First-principles data

With GGA-PBEsol, we obtain for InAl3O6 in R3 (-1.2% (0001) biaxial strain) a strain normal to the (0001) plane of 0.773 %.

Calculations on W4Ti3 in I4mm with GGA-PBEsol yield a density of states within about 0.2 eV of the Fermi level of 1.119 states/eV per atom, a spin polarisation near the Fermi level of 0.46 % and a largest spin moment on one atom of 0.154 μB.

With r²SCAN, we obtain for Y4V3SnO14 in R-3m a net magnetic moment of 0.14 μB/atom.

With GGA-PBE, we obtain for Tb2Co12P7 in P-6 a formation energy of -0.81 eV/atom.

With GGA-PBEsol, we obtain for AuGaBi2 in P4/mmm (remark: without LO-TO splitting) a highest zone-center phonon frequency of 102 cm-1.

With GGA-PBE, we obtain for Au10SnBi in C2 (ε_[100] = -1.6%, uniaxial) a lattice constant a of 10.02 Å, a lattice constant b of 5.248 Å, a lattice constant c of 9.305 Å, a density of 16.39 g/cm³, a mean distance to the nearest neighbour of 2.898 Å and a shortest distance from Sn to its first shell of neighbours of 2.926 Å.

Calculations on TaW3S8 in Pmm2 (under 2 GPa pressure) with rSCAN yield a density of states within about 0.4 eV of the Fermi level of 0.200 states/eV per atom.

With GGA-PBE, we obtain for monoclinic hafnium oxide (under biaxial strain of +2% in the (001) plane, other dimensions fixed) a hole mass (harmonic mean over directions) of 2.323 m_e and a mean in-plane stress, positive in tension of 9.457 GPa.